r²SCAN+rVV10 run on ZnEt2 adsorbed on Ge(110), with one H on each top Ge atom, adsorbed without dissociation, 0.74/nm² finished: min. nonbonded d(Zn···H), Zn in adsorbate, H in surface = 2.70 Å